Calculated properties

At the DFT-PBE level, tetragonal K₂HBr (P4/mmm, No. 123) (remark: doubtful: the cell and its end members may not have kept one structure) shows an energy of mixing from KBr and KH in the Fm-3m structure of 66.39 meV/atom.